DFT (r2SCAN) run on Pt8Cu3B2 (C2/m) finished: resistivity times mean free path along worst axis = 16.3 ×10⁻¹⁶ Ω m²
DFT (r2SCAN) run on YNi₄Ge (Cmmm) finished: resistivity times mean free path along worst axis = 14.8 ×10⁻¹⁶ Ω m²
DFT (r2SCAN) run on BaInSn₄ (Immm) finished: resistivity times mean free path along worst axis = 46.0 ×10⁻¹⁶ Ω m²
DFT (r2SCAN) run on Ca₂Ni₂Al₃ (C2/m) finished: resistivity times mean free path along worst axis = 24.9 ×10⁻¹⁶ Ω m²
r2SCAN+rVV10 run on La10Ga5Br4 (I4/mcm) finished: resistivity times mean free path along worst axis = 104 ×10⁻¹⁶ Ω m², spin polarisation of current = -7 %
DFT (r2SCAN) run on MgV₂Ru₃ (P4/mmm) finished: resistivity times mean free path along worst axis = 120 ×10⁻¹⁶ Ω m²
r2SCAN+rVV10 run on La₄Rh₂I (R-3m) finished: resistivity times mean free path along worst axis = 39.0 ×10⁻¹⁶ Ω m²
DFT (r2SCAN) run on La5ScIn6 (Immm) finished: resistivity times mean free path along worst axis = 43.8 ×10⁻¹⁶ Ω m²
DFT (r2SCAN) run on Ba₉Pb₃N₂ (P-3m1) finished: resistivity times mean free path along worst axis = 187 ×10⁻¹⁶ Ω m²
DFT (r2SCAN) run on Zr₆GaBi₂ (P-62m) finished: resistivity times mean free path along worst axis = 81.1 ×10⁻¹⁶ Ω m²
DFT (r2SCAN) run on NbVCu (P21/m) finished: resistivity times mean free path along worst axis = 20.4 ×10⁻¹⁶ Ω m²
DFT (r2SCAN) run on ZrCoZn₃ (P2₁/m) finished: resistivity times mean free path along worst axis = 28.6 ×10⁻¹⁶ Ω m²
DFT (r2SCAN) run on Ba₃Ag₂Al₇ (R-3m) finished: resistivity times mean free path along worst axis = 19.9 ×10⁻¹⁶ Ω m²
DFT (r2SCAN) run on La5Ge4 (Pnma) finished: resistivity times mean free path along worst axis = 217 ×10⁻¹⁶ Ω m², spin polarisation of current = 54 %
DFT (r2SCAN) run on MgCu₄Al₃ (P4/mmm) finished: resistivity times mean free path along worst axis = 11.8 ×10⁻¹⁶ Ω m²
DFT (r2SCAN) run on La2PtCu3 (Pmm2) finished: resistivity times mean free path along worst axis = 16.0 ×10⁻¹⁶ Ω m²
DFT (r2SCAN) run on Rh6InGa5 (Cmmm) finished: resistivity times mean free path along worst axis = 15.3 ×10⁻¹⁶ Ω m²
DFT (r2SCAN) run on GdCo3Ga2 (P6/mmm) finished: resistivity times mean free path along worst axis = 30.4 ×10⁻¹⁶ Ω m², spin polarisation of current = -48 %
DFT (r2SCAN) run on Sc6CrSb2 (P-62m) finished: resistivity times mean free path along worst axis = 103 ×10⁻¹⁶ Ω m², spin polarisation of current = 9 %
DFT (r2SCAN) run on HfAg (P4/nmm) finished: resistivity times mean free path along worst axis = 19.2 ×10⁻¹⁶ Ω m²
DFT (r2SCAN) run on Mg₂TiRh₄Ge (P4/mmm) finished: resistivity times mean free path along worst axis = 26.3 ×10⁻¹⁶ Ω m²
DFT (r2SCAN) run on BaPdAl₂ (Cmcm) finished: resistivity times mean free path along worst axis = 26.3 ×10⁻¹⁶ Ω m²
DFT (r2SCAN) run on Zr₅Mn₄Pd (P4/mmm) finished: resistivity times mean free path along worst axis = 62.9 ×10⁻¹⁶ Ω m²
DFT (r2SCAN) run on C36 TaZn2 (P63/mmc) finished: resistivity times mean free path along worst axis = 29.6 ×10⁻¹⁶ Ω m²